Simulation summary

* ordered MgS0.5Te0.5 (space group I-42d): r2SCAN meta-GGA unit-cell edge length a 6.066 angstrom, lattice parameter c 11.99 angstrom, crystallographic density Dx 3.135 g/cm^3, mean distance to the closest neighbouring atom 2.549 angstrom
* Sc4BS3 (space group Cmmm): DFT (PBEsol) lowest optical phonon frequency at Γ (imaginary shown as negative) 158.8 cm⁻¹, EPC constant λ 0.225, average distance an electron travels between collisions at room temperature 11.27 nm
* PtTa4 (space group R-3m): r2SCAN+SOC average volume per atom 17 Å³ per atom
* Sr4SbPBr2 (space group I-4m2): HSE06 hybrid DFT average volume per atom 34 Å³ per atom
* HfZr3Pd2 (space group P4mm): DFT (PBEsol) calculated band gap 0.0 eV
* Na2H2SSe (space group Pm): revPBE0 calculated band gap 4.8 eV
* Hg2GaAl (space group C2/m), on the lattice of Zn2GaAl: DFT (PBEsol) density of states within about 0.2 eV of the Fermi energy 0.303 states/eV per atom, avg. Fermi velocity vF 12.57 10⁵ m/s
* Ga5As4Sb (space group R3m): HSE06 hybrid DFT calculated smallest valence-to-conduction band gap at the same k-point 0.409 eV, hole conductivity effective mass (directional harmonic mean) 0.142 mₑ